First-principles data

Rh3PtGa2 (space group P2/m) | r²SCAN | reflectivity (450 nm) 57 % | reflectivity (550 nm) 58 % | reflectivity (633 nm) 59 % | reflectivity (650 nm) 60 %
Ta4CoGe (space group P4/mcc) | r²SCAN | reflectivity (450 nm) 52 % | reflectivity (550 nm) 53 % | reflectivity (633 nm) 53 % | reflectivity (650 nm) 53 %
Rh8Al (space group I4/mmm) | r²SCAN | reflectivity (450 nm) 72 % | reflectivity (550 nm) 75 % | reflectivity (633 nm) 77 % | reflectivity (650 nm) 77 %
Y2Sc2Ga2O (space group I4/mmm) | r²SCAN | reflectivity (450 nm) 39 % | reflectivity (550 nm) 50 % | reflectivity (633 nm) 50 % | reflectivity (650 nm) 50 %
BaCu2Sb4 (space group Fddd) | r²SCAN+rVV10 | reflectivity (450 nm) 45 % | reflectivity (550 nm) 47 % | reflectivity (633 nm) 44 % | reflectivity (650 nm) 44 %
BiInSe2 (space group R-3m) | r²SCAN+rVV10 | reflectivity (450 nm) 51 % | reflectivity (550 nm) 69 % | reflectivity (633 nm) 67 % | reflectivity (650 nm) 66 %
Ca3MgPt3 (space group Cmcm) | r²SCAN | reflectivity (450 nm) 35 % | reflectivity (550 nm) 44 % | reflectivity (633 nm) 52 % | reflectivity (650 nm) 53 %
In2Ta2NbSe6 (space group R32) | r²SCAN | reflectivity (450 nm) 37 % | reflectivity (550 nm) 36 % | reflectivity (633 nm) 32 % | reflectivity (650 nm) 32 %
MgGa5 (space group Cmmm) | r²SCAN | reflectivity (450 nm) 91 % | reflectivity (550 nm) 91 % | reflectivity (633 nm) 91 % | reflectivity (650 nm) 91 %
Hf2Pt (space group I4/mmm) | r²SCAN | reflectivity (450 nm) 51 % | reflectivity (550 nm) 56 % | reflectivity (633 nm) 58 % | reflectivity (650 nm) 57 %
Zr2Pd3Au (space group P4mm) | r²SCAN | reflectivity (450 nm) 44 % | reflectivity (550 nm) 42 % | reflectivity (633 nm) 36 % | reflectivity (650 nm) 35 %
SrY2Sn9 (space group P4/mmm) | r²SCAN | reflectivity (450 nm) 72 % | reflectivity (550 nm) 75 % | reflectivity (633 nm) 78 % | reflectivity (650 nm) 78 %